Formula; Space group; Method; Result
Ag1 F6 Mg1 Pd1; C2/c; r²SCAN; "occupation n_4d per Ag atom 9.8; normalized first moment of the occupied Ag 4d projected density of states about the VBM -1.12 eV; occupation n_4d per Pd atom 8.0; normalized first moment of the occupied Pd 4d projected density of states about the VBM -3.43 eV; occupation n_2p per F atom 5.7; normalized first moment of the occupied F 2p projected density of states about the VBM -4.60 eV"
Pb2CdBr6; P-3; r²SCAN+rVV10 shifted to the HSE06 gap; "ordinary refractive index at 589 nm 2.31; refractive index at 589 nm for light polarized along c 2.21"
Mg1 Ru1 Th2 Tl1; P21/m; r²SCAN; heat of formation -0.36 eV/atom
As5 Hf1 La4; I4; r²SCAN+rVV10; heat of formation -1.64 eV/atom